Calculated properties

According to r²SCAN, ThCr2Si2-type BaRh2As2 [I4/mmm] has a compliances at 0 K (S11 + S12) of 7.17 1/TPa, a compliances at 0 K (S13) of -4.00 1/TPa and a compliances at 0 K (S33) of 14.2 1/TPa.